Computed values

formula, symmetry, system, functional, remark, E_surf [J m-2], experiment
TaPt, P4/mmm, (100) surface, r2SCAN, -, 2.9, -
(130) thorium digermanide surface, Cmcm, -, r2SCAN, -, 1.0, -
(010) ScTi4N5 surface, Immm, -, r2SCAN, -, 1.4, -
ilmenite-type NaNbO3, R-3, (10-17) surface, r2SCAN+rVV10, -, 0.7, -
(123) kesterite Cu2BeSnSe4 surface, -, -, r2SCAN+rVV10, may be polar, 0.6, -
(301) TiVC surface, I-42d, -, r2SCAN, -, 3.0, -
(11-21) germanium ditelluride surface, P-3m1, -, r2SCAN+rVV10, -, 0.4, -
Zr5C4, P-1, (011) surface, r2SCAN, -, 2.4, -
(20-21) hcp copper surface, -, -, r2SCAN+rVV10, -, 2.0, Cu (Fm-3m): mean surface energy 1.67 J/m² (near melting point)
Mn2Al2Ge, C2/m, (110) surface, r2SCAN, -, 1.3, -
Fe6Ga, R-3m, (0001) surface, r2SCAN, -, 2.2, -
(103) TlCu4S3 surface, P4/mmm, -, r2SCAN, perhaps lowered by a distortion, 0.2, -
(-111) Fe8AuSe15 surface, P1, -, r2SCAN, -, 0.3, -
(111) full-Heusler Ni2TiSn surface, -, without spin polarization, r2SCAN, -, 1.8, -
(11-20) Sc3Cu2Ga surface, P-3m1, -, r2SCAN+rVV10, -, 1.6, -
Ca2LaRuO6, Pc, (11-1) surface, r2SCAN, may be polar, 1.3, -
LiSr2Fe2N3, C2/c, (111) surface, r2SCAN, -, 0.8, -
(101) Ag2ZnSiTe4 surface, I-42m, -, r2SCAN+rVV10, -, 0.4, -
Ti11ReB24, R-3m, (01-11) surface, r2SCAN, -, 3.0, -
(011) Ca3Ni3Ga8 surface, Immm, without spin polarization, r2SCAN, -, 1.1, -
(103) NdNi2Ge2 surface, I4/mmm, without spin polarization, r2SCAN, -, 1.2, -
(331) ThMgAu2 surface, Fm-3m, -, r2SCAN, perhaps lowered by a distortion, 1.1, -
Ta8W, I4/mmm, (310) surface, r2SCAN+rVV10, -, 3.1, -
(11-21) ScAgSn surface, P-62m, -, r2SCAN, -, 1.1, -